First-principles data

When gaseous Pt(vtms)(CO)2⁻ (doublet, anion of: dicarbonyl(vinyltrimethylsilane)platinum) is calculated with ωB97X-D3(BJ), the Hirshfeld charge on Pt is 0.11 e, the Hirshfeld charge on the vinyltrimethylsilane ligand is -0.50 e, the Hirshfeld partial charge on each coordinated CO is -0.30 e, the Hirshfeld spin on Pt is 0.20, the Hirshfeld spin population on the vinyltrimethylsilane ligand is 0.14 and the Hirshfeld spin per CO is 0.32.